[DFT (PBEsol)] Hf5Fe4Pd (P4/mmm), (101) surface, 9.1 Å film: surface formation energy = 2.74 J m-2
[hybrid DFT (HSE06)] MnSn (P6/mmm, No. 191), (10-11) slab, 4.2 Å thick (remark: doubtful: it includes the strain energy of another functional's geometry): surface formation energy = 0.71 J m-2
[DFT (r2SCAN)] Ti2Co (I4/mmm), (001) surface, 9.5 Å film (remark: doubtful: it includes the strain energy of another functional's geometry): surface formation energy = 2.33 J m-2
[rMS-RPBEl] ClI4Rb5 (Immm, No. 71), (1 0 0) slab, 10.0 Å thick (remark: doubtful: it includes the strain energy of another functional's geometry): surface formation energy = 0.11 J m-2
[DFT (PBEsol)] Ba3Ge2Mg (Ibam, No. 72), (0 1 0) slab, 7.7 Å thick: surface formation energy = 0.43 J m-2
[MACE-MPA-0 (machine-learned potential)] epsilon-FeSi, (0 0 1) slab, 4.4 Å thick: surface formation energy = 2.07 J m-2
[DFT (r2SCAN)] BaHfAs2 (P63/mmc), (11-20) surface, 10.0 Å film: surface formation energy = 0.84 J m-2
[hybrid DFT (HSE06)] AgSrTe3V (P21/m, No. 11), (0 0 1) slab, 9.4 Å thick (remark: doubtful: it includes the strain energy of another functional's geometry): surface formation energy = 0.29 J m-2
[r2SCAN+rVV10] BNi2Pt (Cmcm, No. 63), (0 1 0) slab, 8.3 Å thick: surface formation energy = 2.36 J m-2
[optB86b-vdW] WNi3 (I4/mmm), (100) surface, 7.1 Å film (remark: doubtful: it includes the strain energy of another functional's geometry): surface formation energy = 3.02 J m-2
[DFT (PBEsol)] B2CrW (I41md, No. 109), (1 0 0) slab, 4.5 Å thick: surface formation energy = 4.15 J m-2
[PET-OMat-S (machine-learned potential)] Cr3N (P6322, No. 182), (11-20) slab, 4.6 Å thick: surface formation energy = 2.53 J m-2
[HISS] Al4NiRh2 (R-3m, No. 166), (0001) slab, 6.7 Å thick (remark: doubtful: it includes the strain energy of another functional's geometry): surface formation energy = 1.72 J m-2
[hybrid DFT (HSE06)] Bi2SbTe (R-3m, No. 166), (11-20) slab, 11.5 Å thick (remark: doubtful: it includes the strain energy of another functional's geometry): surface formation energy = 0.20 J m-2
[PET-OMat-S (machine-learned potential)] Pt5Rh4Zn (P4/mmm, No. 123), (1 1 0) slab, 3.9 Å thick: surface formation energy = 1.98 J m-2
[DFT (PBEsol)] NZr2 (I41/amd, No. 141), (1 0 1) slab, 8.1 Å thick: surface formation energy = 2.31 J m-2
[rev-vdW-DF2] Nb2W5 (R-3m, No. 166), (10-11) slab, 7.6 Å thick (remark: doubtful: it includes the strain energy of another functional's geometry): surface formation energy = 3.71 J m-2
[SevenNet-0 (machine-learned potential)] GaO3V (P63/mmc, No. 194), (10-10) slab, 10.9 Å thick: surface formation energy = 1.03 J m-2
[DFT (PBEsol)] PtRh (I41/amd, No. 141), (1 1 0) slab, 8.2 Å thick: surface formation energy = 2.63 J m-2
[SevenNet-0 (machine-learned potential)] Ge6MoTi2 (C222, No. 21), (0 0 1) slab, 13.4 Å thick: surface formation energy = 0.86 J m-2
[DFT (PBEsol)] PdV (Pnma, No. 62), (1 1 0) slab, 3.9 Å thick: surface formation energy = 2.17 J m-2
[r2SCAN+SOC] Rb2SnSrTe4 (I-42m, No. 121), (0 0 1) slab, 11.9 Å thick (remark: doubtful: it includes the strain energy of another functional's geometry): surface formation energy = 0.47 J m-2
[GAM] Cs2PoI6 (Fm-3m), (111) surface, 13.5 Å film: surface formation energy = 0.06 J m-2
[HSE12s] Co2Sn3Y3 (C2/m, No. 12), (0 1 0) slab, 8.6 Å thick (remark: doubtful: it includes the strain energy of another functional's geometry): surface formation energy = 1.60 J m-2
[DFT (PBEsol)] LaPd2Ga (P63/mmc), (11-20) surface, 11.0 Å film: surface formation energy = 1.22 J m-2
[DFT (r2SCAN)] Sr2Pt2Pd2P3 (I-4m2), (100) surface, 8.3 Å film: surface formation energy = 1.25 J m-2
[vdW-DF] I5K2Mn (I4mm, No. 107), (1 0 0) slab, 4.2 Å thick (remark: doubtful: it includes the strain energy of another functional's geometry): surface formation energy = 0.18 J m-2
[EAM (force field)] CoPt8 (I4/mmm), (100) surface, 4.1 Å film: surface formation energy = 2.69 J m-2
[EAM (force field)] Al4Co3 (R-3m, No. 166), (0001) slab, 19.2 Å thick: surface formation energy = 1.98 J m-2
[DFT (PBEsol)] MnO4Ti (P2/c, No. 13), (0 0 1) slab, 7.3 Å thick (remark: not the ground state): surface formation energy = 1.43 J m-2
[MACE-MPA-0 (machine-learned potential)] SrRh2 (P63/mmc), (10-10) surface, 14.0 Å film: surface formation energy = 1.03 J m-2
[DFT (r2SCAN)] NiPtW (I4mm, No. 107), (1 0 0) slab, 4.1 Å thick: surface formation energy = 2.74 J m-2